Simulation summary

spinel Al$_2$MgS$_4$, (110) face / r2SCAN (remark: may be polar) / γ$_{surf}$ 0.79 J/m2